Calculated properties

Q: What does r2SCAN give for RhCo2Ti5Zr2 (space group P4/mbm)?
A: The interband ε_2 at 3 eV is 21 and the interband ε_2 at 5 eV is 9.3.

Q: What does r2SCAN give for LaY2InN (space group P4/mmm)?
A: The absolute value of eQV_zz/h at the nitrogen nucleus is 0.758 MHz and the highest N NQR frequency is 0.569 MHz.

Q: What does r²SCAN+U give for NiHgCuF6 (space group P4_2nm)?
A: The magnetization M is 0.1 Bohr magnetons per atom.

Q: What does r2SCAN give for In2Sr3Ge (space group Cmcm)?
A: The optical dielectric constant (real part, 633 nm) is 4.8 and the ε″(633 nm) is 18.

Q: What does r2SCAN give for Ba5In5O12 (space group P-1)?
A: The C44 is 35.0 GPa, the C55 is 46.2 GPa, the C66 is 42.8 GPa, the C14 is 4.9 GPa, the C15 is -3.6 GPa and the C16 is 5.6 GPa.

Task: estimate the r2SCAN result for SnZrLa (space group I4/mmm).
Answer: d(log moment)/d(log volume) 0.75 and bulk modulus B 65.7 GPa

Q: What does r2SCAN give for MnTl2As2S5 (space group Cmce)?
A: The energy offset ΔE to the next same-spin valence band is 0.06 eV.

Q: What does r2SCAN give for Mn2Ce5B6 (space group R-3m)?
A: The cerium 5d density of states at the Fermi energy per eV per cerium atom is 0.30, the cerium 4f density of states at the Fermi energy per eV per cerium atom is 1.42, the manganese 3d density of states at the Fermi energy per eV per manganese atom is 0.45 and the boron 2p density of states at the Fermi energy per eV per boron atom is 0.064.

Task: estimate the r²SCAN+rVV10 result for SnCaSiS4 (space group P2_1/m).
Answer: mean Bader charge on calcium atoms 1.55 e, mean Bader charge on tin atoms 1.19 e, mean Bader charge on silicon atoms 2.69 e and mean Bader charge on sulfur atoms -1.36 e

Task: estimate the r2SCAN result for RuNi3Ca2As4 (space group P-4m2).
Answer: calculated energy gap 0.0 eV

Q: What does r2SCAN give for Zr4Zn3Al (space group P4/mmm)?
A: The interband ε_2 at 0.5 eV is 60, the interband ε_2 at 0.75 eV is 43, the interband ε_2 at 1 eV is 31, the interband ε_2 at 1.25 eV is 25, the interband ε_2 at 1.5 eV is 26 and the interband ε_2 at 2 eV is 18.

Task: estimate the r²SCAN+rVV10 result for Zn4CdTe4Se (space group Imm2).
Answer: hole effective mass along the a axis 0.25 m0, effective hole mass along the crystallographic c axis 0.56 m0 and hole eff. mass (b direction) 2.0 m0